First-principles data

Calculations on GaZn₃Pd₃Ba₃Si₂ [Cm] with r2SCAN yield an avg. distance from Ga to its 6 NNs of 2.588 Å and an avg. distance from Si to its 6 NNs of 2.559 Å.